Calculations on Al substituting for W in tungsten disilicide (WSi2) (space group I4/mmm, #139) with DFT (r2SCAN) (remark: not checked against measurements) yield a formation energy relative to the most stable Al site in the extreme W-rich limit, where a native defect has zero formation energy of 7.42 eV, a formation energy relative to the most stable Al site in the extreme Si-rich limit, where a native defect has zero formation energy of 0.00 eV and a formation energy above that of the most favorable Al site, for chemical potentials at the middle of their allowed range of 3.29 eV.
Calculations on O vacancy in amorphous Ga–Zn–O with a cation ratio Ga:Zn of 5:1 (model 4 (174 atoms/cell)) with r²SCAN + transition-state theory (remark: a learned potential made the glass; not checked against measurements) yield a trap-limited defect diffusivity at 100 °C as log10(D in cm²/s), E_F at the CBM, trapping in charge state 0 of -31.9, a trap-limited defect diffusivity at 200 °C as log10(D in cm²/s), E_F at the CBM, trapping in charge state 0 of -25.1, a trap-limited defect diffusivity at 300 °C as log10(D in cm²/s), E_F at the CBM, trapping in charge state 0 of -20.7 and a trap-limited defect diffusivity at 400 °C as log10(D in cm²/s), E_F at the CBM, trapping in charge state 0 of -17.6.
Calculations on the dissociation of SiCl2OCH(CH2N(CH3)2)(CH3)* into dmap* and SiCl2* on Ni/Si-terminated NiSi(111) (dmap: 1-dimethylamino-2-propoxide) with RPBE//rev-vdW-DF2 yield a barrier height from the adsorbed reactant to the transition state of 0.48 eV.
With rev-vdW-DF2 on r²SCAN+rVV10 geometries, we obtain for one Ga atom on free-standing pristine monolayer GaS (remark: the same calculation in r2SCAN+rVV10 missed its lab check) a binding strength at the deepest site, measured from the isolated atom (positive if bound) of 0.94 eV and a penetration transition-state energy vs. free atom of 1.12 eV.
With r²SCAN+rVV10, we obtain for NbCl5 adsorbed on bare anatase TiO2(101) (coverage 0.86 per nm², intact) (remark: not checked against measurements; at best metastable, as a reacted form is lower in r2SCAN+rVV10) an adsorption energy (negative if bound) of -2.04 eV.
Calculations on an O vacancy (charge +2; 5.8 Å into the amorphous HfO2 from the interface; nearest its centre are O at 2.1 Å, Hf at 2.2 Å and O at 2.4 Å) in a stack of a-HfO2 on a-InGa3Zn2O8 with PBEsol on HSE06 geometries (remark: atoms' shifts narrowly missed their lab check; one small model of the interface) yield a mean defect-induced chemical shift of the oxygen 1s binding energy (initial state, 2 atoms at 2.7 Å from the defect centre) of 0.29 eV, an initial-state shift in the 4f binding energy of one hafnium atom caused by the defect centered 2.8 Å away of 0.27 eV, an initial-state shift in the 1s binding energy of one oxygen atom caused by the defect centered 2.8 Å away of 0.43 eV, a mean defect-induced chemical shift of the oxygen 1s binding energy (initial state, 2 atoms at 3.1 Å from the defect centre) of 0.30 eV, an initial-state shift in the 1s binding energy of one oxygen atom caused by the defect centered 3.2 Å away of 0.34 eV and an initial-state shift in the 1s binding energy of one oxygen atom caused by the defect centered 3.7 Å away of 0.32 eV.
With RPBE//rev-vdW-DF2, we obtain for cyclo[C(CH2CH3)CH2CH2CH2CHCH](ads) on Ru(0001) (remark: the same calculation in rev-vdW-DF2 missed its lab check) a formation energy relative to CH4(g) and H2(g) of 8.04 eV.
With DFT (r2SCAN), we obtain for an O atom (bonded to 2 In and 1 Ga; to 2 In and 2 Ga without the defect; 3.87 Å from the defect) at interstitial H (charge +1; as a hydroxyl; nearest metals Zn at 2.4 Å, Ga at 2.5 Å, In at 2.6 Å, In at 2.7 Å and In at 2.7 Å) in a-InGaZnO (In:Ga:Zn = 2:1:1) (remark: such values missed their lab check; a learned potential made the glass; the sign means little, as η is near 1) a ¹⁷O quadrupole coupling constant (C_Q) of -4.01 MHz and a η_Q of 0.99.
Calculations on F on O's site in amorphous InGaZnO4 of low density (4.75 g/cm³) (at an O site originally bonded to Ga at 1.82 Å, In at 2.06 Å, In at 2.11 Å) with DD-PBE0 (remark: a learned potential made the glass; not checked against measurements; one site in one model) yield an O vacancy filling energy relative to ½F2 (q = 0 empty, q = +1 filled, E_F at the CBM, negative if exothermic) of -3.53 eV and an O vacancy filling energy relative to ½F2 (q = +2 empty, q = +1 filled, E_F at the CBM, negative if exothermic) of -5.14 eV.
With r²SCAN-D4//PBE0-D3(BJ), we obtain for the gas-phase reaction SiHMe3 + HF → SiMe3F + H2 (remark: not checked against measurements; the barrier from the reactants' complex may be much higher) an apparent enthalpy barrier of the single step at 298 K, relative to infinitely separated reactants of 96.1 kJ mol⁻¹.
With RPBE//rev-vdW-DF2, we obtain for Al(CH3)3* + Ti(CH3)Cl3* -> Al(CH3)3Cl* + Ti(CH3)Cl2* on γ-TiAl(110) with Al termination (remark: this method puts whole depositions too far uphill; may include the slab's own magnetism) a reaction energy E_rxn, non-interacting separate adsorbates of 0.28 eV.
With PBEsol on HSE06 geometries, we obtain for a regular Si-Si bond with added 2 H (charge 0; 1.3 Å into the Si from the interface; nearest its centre are Si at 0.7 Å, Si at 1.7 Å and O at 1.9 Å) in a stack of Si(001)–SiO2 interface model 2 (remark: atoms' shifts narrowly missed their lab check; one small model of the interface; atoms move off their sites; the named bond stays whole, and another breaks) an initial-state shift in the 2p binding energy of one silicon atom caused by the defect centered 3.2 Å away of 0.00 eV, an initial-state shift in the 2p binding energy of one silicon atom caused by the defect centered 3.3 Å away of 0.04 eV, an initial-state shift in the 2p binding energy of one silicon atom caused by the defect centered 3.4 Å away of 0.04 eV, a defect-induced initial-state Si 2p binding-energy shift for one atom 3.7 Å from the defect center (lower-valued of 2 site types at that distance) of -0.12 eV, a defect-induced chemical shift of the silicon 2p binding energy (initial state, one atom, higher-valued of 2 environments at 3.7 Å from the defect centre) of 0.09 eV and an initial-state shift in the 1s binding energy of one oxygen atom caused by the defect centered 3.7 Å away of 0.02 eV.
With PBEsol (partly with r²SCAN force constants) + T-matrix and Boltzmann transport, we obtain for Sb substituting for Si in 3C-silicon carbide (q = +1, no scattering by free electrons or holes) (remark: the same calculation in r2SCAN missed its lab check on dopants that give free carriers; the defect's scattering is probably a little low; may not be converged in the phonon mesh; from a small supercell, whose images affect the defect strongly) a k_L (300 K, defect conc. 1e17 cm⁻³) of 478 W/(m·K), a phononic thermal conductivity at 300 K with 1 × 10¹⁸ defects per cubic centimeter of 448 W/(m·K), a κ_ph (T = 300 K, n_def = 1 × 10¹⁹ cm⁻³) of 352 W/(m·K) and a 300 K lattice thermal conductivity at a defect density of 1E20 cm-3 of 192 W/(m·K).
With harmonic transition-state theory on rev-vdW-DF2, we obtain for the reaction cyclo[CCHCHCHCH]* → CHCHCHCHC* on Si-terminated TiSi(210) (axes b < c < a) (remark: this method missed its lab check on barriers; a much lower path may exist) a log10(k_1/s⁻¹), forward step, T = 200 °C of -4.0, a log10(k_1/s⁻¹), forward step, T = 300 °C of -0.9, a log10(k_1/s⁻¹), forward step, T = 400 °C of 1.2 and a log10(k_−1/s⁻¹), reverse step, T = 300 °C of 1.1.
With B2GP-PLYP-D3(BJ)//ωB97X-D3(BJ), we obtain for the gas-phase dissociative ionization e⁻ + SiH2(NHtBu) → SiH(NHtBu)⁺ + H + 2 e⁻ (remark: not checked against measurements) a thermochemical onset at 0 K of 9.94 eV.
Calculations on an O atom (bonded to 2 In and 1 Zn; 2.55 Å from the defect) at interstitial H (charge -1; as H on metal; nearest metals Zn at 1.7 Å, In at 1.9 Å, Zn at 2.3 Å, In at 2.7 Å and In at 3.3 Å) in a-InGaZnO (In:Ga:Zn = 3:1:1) with DFT (r2SCAN) (remark: not checked against measurements; a learned potential made the glass; usually not the lowest form at this charge; includes a lasting rearrangement of the glass; without the cell's charged background, about 0.2 eV higher per unit of positive charge; with the core hole its sign may differ) yield an O 1s binding energy shift without final-state effects, relative to the O average in the defect-free film of -0.37 eV and a defect-induced initial-state shift in the O 1s binding energy of the same atom of -0.19 eV.